At the r²SCAN level, the coincidence interface of Ir(111) with O-terminated α-quartz SiO2(0001) (matched at 13:4 surface cells, rotated by 13.9°, SiO2 strained by -0.4% and -0.4%) (remark: an idealized interface; the partner has distorted) shows a shortest Ir-O distance across the interface of 1.94 Å and a shortest Ir-Si distance across the interface of 3.01 Å.